Calculated properties

Within DFT (r2SCAN), V substituting for Fe in LiLa2FeO6 in R-3 (1 in 4) (remark: not the ground state) is found to have a lattice constant a of 5.460 Å, a lattice constant c of 13.12 Å, an average of the 6 shortest interatomic distances from the doping site of 1.867 Å and a volume change per atom of 0.724 %.
Within r2SCAN+rVV10, cubic Nb$_{6}$PdGa in No. 200 is found to have a density of states N(E) averaged over approximately E$_{F}$ ± 0.4 eV of 1.172 states/eV per atom.